DFT results

Calculations on the initial uptake of (cyclopentadienyl)trimethoxohafnium after the inhibitor bis(dimethylamino)dimethylsilane (100 Pa; a layer with a one-molecule gap in each cell wherever it stays) on clean copper (111) versus OH-terminated amorphous HfO<sub>2</sub> (6.7 OH/nm²) (precursor at 10 Pa) with transition-state theory on optB88-vdW//r2SCAN+rVV10 (no better than guessing on published processes) (remark: r2SCAN+rVV10 missed its lab check on sticking probabilities; first steps on ideal surfaces, not a film's selectivity; one patch of a glass that a learned potential made; the limits are for a further step that takes 1 s or no time; this approach missed its lab check on selectivity; uptake on HfO2 may be too high) yield a minimum log10 ratio of the uptake rate on Cu(111) to that on HfO<sub>2</sub> at 150 °C of -6.0, a minimum log10 ratio of the uptake rate on Cu(111) to that on HfO<sub>2</sub> at 250 °C of -8.6, a minimum log10 ratio of the uptake rate on Cu(111) to that on HfO<sub>2</sub> at 350 °C of -10.5, an upper estimate of log10 of the uptake rate on Cu(111) relative to HfO<sub>2</sub> at 150 °C of -4.4, an upper estimate of log10 of the uptake rate on Cu(111) relative to HfO<sub>2</sub> at 250 °C of -5.1 and an upper estimate of log10 of the uptake rate on Cu(111) relative to HfO<sub>2</sub> at 350 °C of -5.5.